Calculated properties

Crystal  System  Theory  Remark  net Bader charge on the Al atom [e]  Total Bader charge on the ligands [e]  Al atom outward displacement [Å]  Shortest Al–surface bond length [Å]  Number of remaining Al–surface bonds
5-coordinate surface site on α-AlF₃(011̄2)  top Al atom (originally bonded to 5 F) carrying 3 Br (the surface has 3 F fewer), 1.92 nm² surface cell  r2SCAN+rVV10  a state may be metastable  2.49  -2.30  2.20  1.77  2